| Compound | Space group | Theory | Result |
|---|---|---|---|
| Ta3Te2 | I4/mmm | rVV10 | electronic DOS in a window of about ±0.4 eV centered on the Fermi energy 0.577 states/eV per atom |
| BaGaSi | P-6m2 | WC | electronic DOS in a window of about ±0.4 eV centered on the Fermi energy 0.488 states/eV per atom |
| Y2Mn3FeAl4C2 | Fmmm | AM05 | electronic DOS in a window of about ±0.4 eV centered on the Fermi energy 0.637 states/eV per atom; degree of spin polarisation around EF -10.57 %; maximum spin magnetic moment on a single atom 1.125 Bohr magnetons |
| V2B | I4/mcm | DFT-PBEsol | electronic DOS in a window of about ±0.4 eV centered on the Fermi energy 0.592 states/eV per atom; Voigt–Reuss–Hill shear modulus 203.9 GPa; Hill-averaged Young's modulus 484.2 GPa; elastic stiffness constant C11 516.9 GPa; elastic stiffness constant C12 99.62 GPa; elastic stiffness constant C13 157.7 GPa |